C1 Mn2 (space group P-31m), (11-21) slab, slab: large
functional: RPBE
adsorption energy of H by RPBE: -0.84 eV

Ge5 K1 Ni10 (space group P4/mmm), (001) slab
functional: RPBE
adsorption energy of H by RPBE: 0.04 eV

Mo3OS3 (space group R-3), (10-11) surface
functional: RPBE
adsorption energy of H by RPBE: -0.38 eV
adsorption energy of OH by RPBE: 0.07 eV
adsorption energy of H less that of OH by RPBE: -0.44 eV

Au1 Mn1 Te4 (space group P2/m), (100) slab, slab: large
functional: RPBE
remark: relaxed again to a c axis 9% longer than its try's
adsorption energy of H by RPBE: 0.30 eV
adsorption energy of CO by RPBE: -0.01 eV
adsorption energy of H less that of CO by RPBE: 0.31 eV

Ni1 Pt1 (space group Pmma), (100) slab
functional: RPBE
adsorption energy of H by RPBE: -0.34 eV
adsorption energy of O by RPBE: 0.87 eV
adsorption energy of H less that of O by RPBE: -1.21 eV

Co9 I25 Ni4 Pd1 Si13 Y26 (space group R3), (0001) slab
functional: RPBE
adsorption energy of H by RPBE: -0.02 eV

Ag1 H1 Zr1 (space group P4/nmm), (001) slab
functional: RPBE
adsorption energy of H by RPBE: -0.02 eV
adsorption energy of N by RPBE: -0.21 eV
adsorption energy of H less that of N by RPBE: 0.20 eV

Be2 Ni3 (space group I4/mmm), (001) slab
functional: RPBE
adsorption energy of H by RPBE: -0.45 eV
adsorption energy of OH by RPBE: -0.15 eV
adsorption energy of H less that of OH by RPBE: -0.30 eV